DFT results

- defect pyrochlore CsW2O6, -1% biaxial strain in the (001) plane: GGA-PBEsol (remark: doubtful) average DOS within approximately ±0.4 eV of the Fermi level 0.502 states/eV per atom
- trigonal Sb2PI (P3m1, no. 156): r2SCAN+rVV10 average DOS within approximately ±0.4 eV of the Fermi level 0.410 states/eV per atom